[r2SCAN] La5IrGa2 (Pbam, orthorhombic): lattice constant a = 8.125 Å, lattice constant b = 12.28 Å, lattice constant c = 4.782 Å, density = 7.142 g/cm³, mean distance to the nearest neighbour = 2.982 Å, shortest distance between two atoms = 2.763 Å
[r2SCAN] ScAuGa (P-6m2, hexagonal): lattice constant a = 4.401 Å, lattice constant c = 6.543 Å
[r2SCAN] VWRh6 (P-6m2): lattice constant a = 5.426 Å, lattice constant c = 4.311 Å
[r2SCAN+rVV10] Ge8S3Se4Te (Pm, monoclinic): lattice constant a = 9.025 Å, lattice constant b = 3.775 Å, lattice constant c = 10.98 Å
[r2SCAN] Cu2ZnSnS4 (I-42m, tetragonal), chromium on the copper site, 1/8 substitution: lattice constant a = 5.424 Å, lattice constant c = 10.94 Å, mean distance from the doped site to its 4 nearest neighbours = 2.407 Å, change in volume per atom = 1.481 %
[r2SCAN] Mg2SiSe4 (Fd-3m): lattice constant a = 10.74 Å, density = 4.212 g/cm³, mean distance to the nearest neighbour = 2.421 Å, mean distance from Si to its 4 nearest neighbours = 2.312 Å
[r2SCAN] Cr4InGeC2 (P-6m2, hexagonal), aluminum on the germanium site, 1/4 substitution: lattice constant a = 2.998 Å
[r2SCAN] Rh2Al3 (P-3m1): lattice constant a = 4.157 Å, lattice constant c = 5.100 Å, density = 6.239 g/cm³, mean distance to the nearest neighbour = 2.499 Å, mean distance from Rh to its 11 nearest neighbours = 2.651 Å
[r2SCAN] TaPt (Pmma, orthorhombic), aluminum on the platinum site, 1/16 substitution: lattice constant a = 4.642 Å, lattice constant b = 2.782 Å, lattice constant c = 5.018 Å, mean distance from the doped site to its 12 nearest neighbours = 2.841 Å, change in volume per atom = 0.030 %
[r2SCAN] ScNi2Zn (P4/mmm, tetragonal): lattice constant a = 3.126 Å, lattice constant c = 5.549 Å, density = 6.973 g/cm³, mean distance to the nearest neighbour = 2.555 Å, shortest distance between two atoms = 2.499 Å
[r2SCAN] In2Ga3Sb5 (F222, orthorhombic): lattice constant a = 6.291 Å, lattice constant b = 6.292 Å, lattice constant c = 31.64 Å
[r2SCAN] c-BN, nickel on the boron site, 1/27 substitution: lattice constant a = 3.643 Å, mean distance from the doped site to its 4 nearest neighbours = 1.781 Å, change in volume per atom = 2.768 %